Within rev-vdW-DF2, SrGaN (P4/nmm) (uniaxial [100] strain of -1%) is found to have a DOS near EF (about ±0.2 eV) of 0.171 states/eV per atom, an E_strain of 0.551 meV/atom and a uniaxial stress σ (positive in tension) of -0.919 GPa.
Within r2SCAN meta-GGA, hcp iron (biaxially strained by +1.5% in the (11-20) plane) is found to have a DOS near EF (about ±0.2 eV) of 1.196 states/eV per atom, an average band velocity magnitude at EF of 3.727 10⁵ m/s, an E_strain of 9.260 meV/atom and an average of the two in-plane principal stresses (tension taken as positive) of 9.726 GPa.
Within DFT (PBEsol), Hf3TiCN3 (P3m1) is found to have a DOS near EF (about ±0.2 eV) of 0.271 states/eV per atom, a G_VRH of 154.9 GPa, a modulus of elasticity (Hill average) of 389.0 GPa, an elastic constant C11 of 517.1 GPa, an elastic constant C12 of 158.9 GPa and an elastic constant C13 of 109.8 GPa.
Within DFT (PBEsol), CaScCu2Si2 (P-3m1) (using the CaScCu2Ge2 cell parameters) is found to have a DOS near EF (about ±0.2 eV) of 0.381 states/eV per atom.
Within DFT-LDA, α-Sr2VO4 (I4/mmm) is found to have a DOS near EF (about ±0.2 eV) of 0.337 states/eV per atom, a spin polarization around the Fermi energy of 77.18 % and a largest on-site spin moment of 0.709 Bohr magnetons.
CaAg5 (F-43m) was studied in mBEEF, where its DOS near EF (about ±0.2 eV) equals 0.404 states/eV per atom.
NbIrZn (P-62m) was studied in SG4, where its DOS near EF (about ±0.2 eV) equals 0.827 states/eV per atom.
ScNiCu (Cmcm) was studied in BLYP, where its DOS near EF (about ±0.2 eV) equals 0.709 states/eV per atom.
LaPdPb2Si (I4mm) was studied in r2SCAN meta-GGA, where its DOS near EF (about ±0.2 eV) equals 0.262 states/eV per atom.
BaCdPt2Al (I-4m2) was studied in HSE06 hybrid DFT, where its DOS near EF (about ±0.2 eV) equals 0.379 states/eV per atom.
Within WC, CaPdRhP2 (I-4m2) (using the CaPdNiP2 cell parameters) is found to have a DOS near EF (about ±0.2 eV) of 0.483 states/eV per atom.
CaAuC2 (Amm2) (using the CaNiC2 cell parameters) was studied in r2SCAN meta-GGA, where its DOS near EF (about ±0.2 eV) equals 0.181 states/eV per atom, its average band velocity magnitude at EF equals 6.013 10⁵ m/s, its isotropically averaged Drude plasma energy equals 3.867 eV and its direction-averaged ρλ equals 21.55 10⁻¹⁶ Ω m².